First-principles data

At the RPBE on r²SCAN geometries level, vacancy-mediated Ti diffusion in IrO2 (iridium oxide) [P42/mnm, no. 136] (on Ir's site, paired with a vacancy of Ir) (remark: the same calculation in r2SCAN missed its lab check; a lower path may be missing) shows an activation energy of diffusion at a fixed vacancy concentration of 4.04 eV.